First-principles data

MoCo3Ni4 (space group I4/mmm), (100) surface, 8.7 Å film / r2SCAN / work function 4.56 eV
MgSnSi2O6 (space group R3) / r2SCAN+rVV10 / electron effective mass 1.32 electron masses
rhombohedral LaIrAs2 (space group R-3m) / r2SCAN / lattice constant a 4.073 Å / lattice constant c 17.22 Å / density 9.684 g/cm³ / mean distance to the nearest neighbour 2.672 Å / shortest distance between two atoms 2.568 Å
tetragonal MgHf2Zr(110) slab (space group P4mm), 4.4 Å thick / r2SCAN / work function 3.68 eV
tetragonal MgZr3Ti2(110) slab (space group P4/mmm), 8.5 Å thick / HSE06 / work function 3.66 eV
trigonal Be2HgZnTe4(11-20) slab (space group P3m1), 10.4 Å thick / HISS (remark: doubtful: it includes the strain energy of another functional's geometry) / surface energy 0.15 J/m²
monoclinic Rb2SnZn2Te4(010) slab (space group C2/m), 4.4 Å thick / HISS+SOC / calculated smallest direct gap 2.226 eV
rhombohedral Co2Pt2Ni3(11-20) slab (space group R-3m), 3.9 Å thick / EAM (force field) / surface energy 2.48 J/m²
rhombohedral LiFeSnPbO6 (space group R3) / PBEsol / density of states within about 0.4 eV of the Fermi level 0.394 states/eV per atom / spin polarisation near the Fermi level -51.10 % / largest spin moment on one atom 1.450 μB
Mg2Zn3Al2, slab cut parallel to the (010) plane, thickness t ≈ 10 Å (ordered-cell indices), Hg substitution at the outermost Mg sites / HSE06 / work function 4.46 eV
hexagonal CrRu3 (space group P-6m2) / r2SCAN+rVV10 / volume 13.0 Å³ per atom
Ni6GaAl5 (space group Cmmm), (010) surface, 6.1 Å film / r2SCAN / mean distance to the nearest neighbour 2.433 Å / distance between the film's outermost nuclei 4.285 Å / shortest distance between two atoms 2.380 Å